DFT results

Compound & Symmetry & Method & Remark & Formation energy [eV/atom] \\
\hline
rhombohedral In2Al2AsP3 & R3m, no. 160 & DFT (r2SCAN) & - & -0.5 \\
monoclinic Mg3Cu6AlGa2 & C2/m, no. 12 & DFT-LDA & - & -0.1 \\
Pt5Cu & P4/mmm & DFT (r2SCAN) & - & -0.1 \\
Zn2Cd2STe3 & C2 & DFT (r2SCAN) & - & -0.6 \\
tetragonal ZnTaN2 & P4/mmm, no. 123 & DFT (PBEsol) & - & -0.6 \\
VPSe & Immm & hybrid DFT (HSE06) & doubtful & -0.7 \\
monoclinic Re2MoS4SeTe & Cm, no. 8 & rVV10 & - & -0.5 \\
rhombohedral Zr3N2 & R3m, no. 160 & DFT (r2SCAN) & doubtful: two programs disagree under PBEsol & -1.5 \\